Computed values

At the r2SCAN level, the neutral V_Sc defect in FeScSi (Pnma) (under scandium-rich conditions) shows a defect formation energy of 3.71 eV.
According to r2SCAN, the (10-12) surface plane of PbCuDy (P6_3mc) (half a layer of Cu termination above Pb) has a work function of 3.56 eV.
According to r2SCAN, the (110) surface plane of α-Rh2As (Rh2As termination above Rh2As) has a specific surface energy of 1.64 J/m2.
According to r2SCAN, the (101) surface plane of FeHfSi (Pnma) (HfSi termination above Hf) has an out-of-plane displacement of outer hafnium atoms (positive away from the slab centre) of -0.16 Å and an out-of-plane displacement of outer silicon atoms (positive away from the slab centre) of 0.06 Å.
At the r2SCAN with HSE06 band edges level, the C_N defect in gamma-Ge3N4 (Fd-3m) shows a number of unpaired electrons (q = +1) of 2, a number of unpaired electrons (q = 0) of 1 and a number of unpaired electrons (q = -1) of 0.00.
At the r2SCAN with HSE06 band edges level, the S_i defect in Ni3Ta2S8 (Pbam) shows a (+2/0) thermodynamic transition level above the valence band edge of 0.46 eV and a (+2/0) thermodynamic transition level below the conduction band edge of 0.63 eV.
According to r2SCAN+rVV10, Ba2Rh2Ga (R-3m) has a net magnetisation M of the isolated layer of 0.49 μB per formula unit, a monolayer thickness excluding van der Waals radii of 4.94 Å, a relaxation strain of the exfoliated layer of 0.3 %, an interlayer d-spacing of the bulk of 9.44 Å and a minimum interlayer atom–atom distance of 4.40 Å.
According to r2SCAN+rVV10, ScTe3 (Cmcm) has a relaxation strain of the exfoliated layer of 0.0 %, an interlayer d-spacing of the bulk of 12.42 Å and a minimum interlayer atom–atom distance of 4.28 Å.